First-principles data

| Crystal | Symmetry | Case | Functional | Remark | Result |
|---|---|---|---|---|---|
| Li$_{2}$TaNbO$_{6}$ | R3 | $\mathrm{Mn_{Li}}$ defect (site 1 of 2), site fraction 1/8 | PBEsol | doubtful: the moment doesn't fit the electron count, so bands are partly filled on this k-mesh | total spin magnetic moment of the cell 5.256 Bohr magnetons; largest local spin magnetic moment μ$_{spin}$ 4.303 Bohr magnetons |
| MnZrO$_{3}$ | R$\bar{3}$ | neutral $\mathrm{H_{i}}$ defect, 40-atom supercell | LDA | - | total spin magnetic moment of the cell 1 Bohr magnetons; largest local spin magnetic moment μ$_{spin}$ 4.690 Bohr magnetons |
| Pb2STe | R-3m | Bi substituting for Te, 1 in 7 | LAK | doubtful | total spin magnetic moment of the cell 0.926 Bohr magnetons; largest local spin magnetic moment μ$_{spin}$ 0.378 Bohr magnetons |
| CdZnSSe | P3m1 | neutral $\mathrm{Va_{Cd}}$ defect (site 1 of 3), 36-atom supercell | LDA | doubtful | total spin magnetic moment of the cell 0.276 Bohr magnetons; largest local spin magnetic moment μ$_{spin}$ 0.085 Bohr magnetons |
| cubic SrCl$_{2}$ | - | $\mathrm{Ag_{Sr}}$ defect, site fraction 1/8 | PBE | - | total spin magnetic moment of the cell 0.997 Bohr magnetons; largest local spin magnetic moment μ$_{spin}$ 0.204 Bohr magnetons |
| AlN | - | neutral $\mathrm{N_{i}}$ defect, 48-atom supercell | PBEsol | - | total spin magnetic moment of the cell 1 Bohr magnetons; largest local spin magnetic moment μ$_{spin}$ 0.259 Bohr magnetons |
| ScAl$_{3}$O$_{6}$ | R3 | neutral $\mathrm{Va_{Al}}$ defect (site 2 of 3), 40-atom supercell | r²SCAN+D3(BJ)-ATM | - | total spin magnetic moment of the cell 3 Bohr magnetons; largest local spin magnetic moment μ$_{spin}$ 0.517 Bohr magnetons |
| Mn$_{3}$O$_{4}$ | I4$_{1}$/amd | neutral $\mathrm{O_{i}}$ defect, 28-atom supercell | HSE06 | not the ground state | total spin magnetic moment of the cell 50 Bohr magnetons; largest local spin magnetic moment μ$_{spin}$ 4.083 Bohr magnetons |
| InSc$_{2}$N$_{3}$ | Amm2 | $\mathrm{Zn_{In}}$ defect (site 1 of 2), site fraction 1/4 | PBEsol | doubtful | total spin magnetic moment of the cell 0.497 Bohr magnetons; largest local spin magnetic moment μ$_{spin}$ 0.082 Bohr magnetons |
| ordered Ge$_{1.5}$Si$_{1.5}$N$_{4}$ | R3 | $\mathrm{Sb_{Ge}}$ defect, site fraction 1/6 | HSEsol | doubtful | total spin magnetic moment of the cell 0.997 Bohr magnetons |
| Zr2TiGeO8 | Cm | N substituting for O (site 6 of 8), 12.5% N | PBEsol | - | total spin magnetic moment of the cell 1 Bohr magnetons; largest local spin magnetic moment μ$_{spin}$ 0.481 Bohr magnetons |
| GaFeO$_{3}$ | R32 | $\mathrm{Cd_{Ga}}$ defect, site fraction 1/8 | PBEsol+U | not the ground state | total spin magnetic moment of the cell 39 Bohr magnetons; largest local spin magnetic moment μ$_{spin}$ 4.223 Bohr magnetons |
| Y$_{6}$ScAlN$_{8}$ | C2/m | $\mathrm{C_{N}}$ defect (site 3 of 4), 12.5% C substitution | PBEsol | - | total spin magnetic moment of the cell 1 Bohr magnetons; largest local spin magnetic moment μ$_{spin}$ 0.322 Bohr magnetons |
| Mg$_{3}$NH$_{3}$ | Pm$\bar{3}$m | neutral $\mathrm{Va_{Mg}}$ defect, 56-atom supercell | PBEsol | doubtful: the moment doesn't fit the electron count, so bands are partly filled on this k-mesh | total spin magnetic moment of the cell 1.347 Bohr magnetons; largest local spin magnetic moment μ$_{spin}$ 0.197 Bohr magnetons |
| InN | - | $\mathrm{Cd_{In}}$ defect, 5.56% Cd substitution | PBE+D3(BJ) | doubtful | total spin magnetic moment of the cell 0.000 Bohr magnetons; largest local spin magnetic moment μ$_{spin}$ 0.000 Bohr magnetons |
| BiSb$_{3}$Se$_{4}$Te$_{2}$ | - | neutral $\mathrm{Va_{Sb}}$ defect (site 3 of 3) in a sheet, 20-atom supercell | r²SCAN+D3(BJ) | doubtful | total spin magnetic moment of the cell 0.089 Bohr magnetons; largest local spin magnetic moment μ$_{spin}$ 0.008 Bohr magnetons |